## Al2ScLaO6 (space group R32, rhombohedral)
PBE results
volume per atom: 10.5 A^3/atom